cubic PbTe(100) grown on orthorhombic Rb2P3(001); r2SCAN+rVV10 with HSE06 band edges; valence band lineup (PbTe measured from Rb2P3) -1.14 eV; conduction band lineup (PbTe measured from Rb2P3) -2.11 eV
P63/mmc SrCuAs(10-10) on Pm-3m BaSnO3(110), fit 3; r2SCAN+rVV10 with HSE06 band edges; valence band lineup (SrCuAs measured from BaSnO3) 3.16 eV; conduction band lineup (SrCuAs measured from BaSnO3) 1.10 eV
SiO2(001) [P41212] grown on orthorhombic NdBO3(101); r2SCAN+rVV10 with HSE06 band edges (remark: 4f levels left out); valence band lineup (SiO2 measured from NdBO3) -0.234 eV; conduction band lineup (SiO2 measured from NdBO3) 0.899 eV
orthorhombic LaRhO3(100) grown on cubic Xe(110); r2SCAN+rVV10 with HSE06 band edges; valence band lineup (LaRhO3 measured from Xe) 2.76 eV; conduction band lineup (LaRhO3 measured from Xe) -2.07 eV
cubic Ba2MgWO6(111) grown on hexagonal WSe2(0001); r2SCAN+rVV10 with HSE06 band edges; valence band lineup (Ba2MgWO6 measured from WSe2) -0.199 eV; conduction band lineup (Ba2MgWO6 measured from WSe2) 2.67 eV
I4/mmm SrO2(001) on F-43m BN(110); r2SCAN+rVV10 with HSE06 band edges; valence band lineup (SrO2 measured from BN) 1.88 eV; conduction band lineup (SrO2 measured from BN) 0.794 eV
monoclinic MnPS3(001) grown on 4H SiC(10-10), lattice match 3; r2SCAN+rVV10 with HSE06 band edges; valence band lineup (MnPS3 measured from SiC) -0.480 eV; conduction band lineup (MnPS3 measured from SiC) -0.634 eV
cubic BaF2(111) grown on rhombohedral Bi2Te3(0001); r2SCAN+rVV10 with HSE06 band edges; valence band lineup (BaF2 measured from Bi2Te3) -3.64 eV; conduction band lineup (BaF2 measured from Bi2Te3) 4.93 eV
rhombohedral Sr3P2O8(01-12) grown on rhombohedral LaAlO3(10-14), lattice match 3; r2SCAN+rVV10 with HSE06 band edges; valence band lineup (Sr3P2O8 measured from LaAlO3) -0.326 eV; conduction band lineup (Sr3P2O8 measured from LaAlO3) 1.97 eV
tetragonal FeGa3(001) grown on hexagonal YCuO2(11-22); r2SCAN+rVV10 with HSE06 band edges; valence band lineup (FeGa3 measured from YCuO2) 1.60 eV; conduction band lineup (FeGa3 measured from YCuO2) -1.41 eV
t-HfO2(101) grown on rhombohedral Sb2Te3(0001); r2SCAN+rVV10 with HSE06 band edges; valence band lineup (HfO2 measured from Sb2Te3) -3.20 eV; conduction band lineup (HfO2 measured from Sb2Te3) 2.89 eV
tetragonal K2HgO2(101) grown on TiO2(100) [P42/mnm]; r2SCAN+rVV10 with HSE06 band edges; valence band lineup (K2HgO2 measured from TiO2) 2.28 eV; conduction band lineup (K2HgO2 measured from TiO2) 2.19 eV
F-43m AlP(100) on I-42m Cu2ZnSiTe4(001); r2SCAN+rVV10 with HSE06 band edges; valence band lineup (AlP measured from Cu2ZnSiTe4) -0.860 eV; conduction band lineup (AlP measured from Cu2ZnSiTe4) 0.527 eV
orthorhombic YAlO3(001) grown on bixbyite Ho2O3(110); r2SCAN+rVV10 with HSE06 band edges (remark: 4f levels left out); valence band lineup (YAlO3 measured from Ho2O3) -0.244 eV; conduction band lineup (YAlO3 measured from Ho2O3) 1.58 eV
trigonal Nd2O2Se(0001) grown on wurtzite-stannite Cu2HgSiSe4(010); r2SCAN+rVV10 with HSE06 band edges (remark: 4f levels left out); valence band lineup (Nd2O2Se measured from Cu2HgSiSe4) -0.148 eV; conduction band lineup (Nd2O2Se measured from Cu2HgSiSe4) 1.79 eV
orthorhombic KAs(001) grown on B2 TlCl(110); r2SCAN+rVV10 with HSE06 band edges; valence band lineup (KAs measured from TlCl) 2.09 eV; conduction band lineup (KAs measured from TlCl) 1.17 eV
P2/c InNbO4(010) on R-3m Ba2PCl(0001); r2SCAN+rVV10 with HSE06 band edges; valence band lineup (InNbO4 measured from Ba2PCl) -3.83 eV; conduction band lineup (InNbO4 measured from Ba2PCl) -0.776 eV
cubic GeTe(100) grown on monoclinic As2Te3(100), lattice match 2; r2SCAN+rVV10 with HSE06 band edges; valence band lineup (GeTe measured from As2Te3) 0.690 eV; conduction band lineup (GeTe measured from As2Te3) 0.306 eV
cubic In2O3(100) grown on tetragonal Ba4Sb2O(001); r2SCAN+rVV10 with HSE06 band edges; valence band lineup (In2O3 measured from Ba4Sb2O) -3.03 eV; conduction band lineup (In2O3 measured from Ba4Sb2O) -1.38 eV
Pnma LaAsTe(001) on Pm-3m BaSnO3(100); r2SCAN+rVV10 with HSE06 band edges; valence band lineup (LaAsTe measured from BaSnO3) 3.04 eV; conduction band lineup (LaAsTe measured from BaSnO3) 0.910 eV
Fm-3m CaO(100) on P-3m1 BaMg2Sb2(10-11), fit 2; r2SCAN+rVV10 with HSE06 band edges; valence band lineup (CaO measured from BaMg2Sb2) -2.57 eV; conduction band lineup (CaO measured from BaMg2Sb2) 1.57 eV
rhombohedral Bi2Te2Se(0001) grown on cubic CdSe(111)A; r2SCAN+rVV10 with HSE06 band edges; valence band lineup (Bi2Te2Se measured from CdSe) -0.259 eV; conduction band lineup (Bi2Te2Se measured from CdSe) -1.35 eV
R-3m NaScO2(0001) on P63/mmc WS2(0001); r2SCAN+rVV10 with HSE06 band edges; valence band lineup (NaScO2 measured from WS2) 0.497 eV; conduction band lineup (NaScO2 measured from WS2) 4.78 eV
P63/mmc MoTe2(0001) on C2/c SrAl4O7(100); r2SCAN+rVV10 with HSE06 band edges; valence band lineup (MoTe2 measured from SrAl4O7) 1.49 eV; conduction band lineup (MoTe2 measured from SrAl4O7) -2.90 eV
orthorhombic CaTiO3(010) grown on orthorhombic CdP2(110), lattice match 3; r2SCAN+rVV10 with HSE06 band edges; valence band lineup (CaTiO3 measured from CdP2) -2.53 eV; conduction band lineup (CaTiO3 measured from CdP2) -0.720 eV
rhombohedral Ba2PCl(10-14) grown on hexagonal BaNiO3(11-20), lattice match 2; r2SCAN+rVV10 with HSE06 band edges; valence band lineup (Ba2PCl measured from BaNiO3) 2.00 eV; conduction band lineup (Ba2PCl measured from BaNiO3) 0.614 eV
orthorhombic BaZnOS(011) grown on cubic GaAs(111)A, lattice match 3; r2SCAN+rVV10 with HSE06 band edges; valence band lineup (BaZnOS measured from GaAs) -1.51 eV; conduction band lineup (BaZnOS measured from GaAs) 0.565 eV
defect chalcopyrite ZnIn2Se4(100) grown on SiO2(001) [P41212]; r2SCAN+rVV10 with HSE06 band edges; valence band lineup (ZnIn2Se4 measured from SiO2) 2.38 eV; conduction band lineup (ZnIn2Se4 measured from SiO2) -3.36 eV
rhombohedral Bi2Te3(0001) grown on rhombohedral SmSI(0001); r2SCAN+rVV10 with HSE06 band edges (remark: 4f levels left out); valence band lineup (Bi2Te3 measured from SmSI) 1.25 eV; conduction band lineup (Bi2Te3 measured from SmSI) -1.66 eV
rhombohedral Sb2Te2Se(0001) grown on orthorhombic BiVO4(010); r2SCAN+rVV10 with HSE06 band edges; valence band lineup (Sb2Te2Se measured from BiVO4) 3.01 eV; conduction band lineup (Sb2Te2Se measured from BiVO4) -0.338 eV
Pm-3m Sr3BiN(110) on Cmc21 BaZnF4(010); r2SCAN+rVV10 with HSE06 band edges; valence band lineup (Sr3BiN measured from BaZnF4) 6.51 eV; conduction band lineup (Sr3BiN measured from BaZnF4) 0.0728 eV
tetragonal Cu2HgSiTe4(001) grown on cubic Ge(100); r2SCAN+rVV10 with HSE06 band edges; valence band lineup (Cu2HgSiTe4 measured from Ge) -0.675 eV; conduction band lineup (Cu2HgSiTe4 measured from Ge) -0.652 eV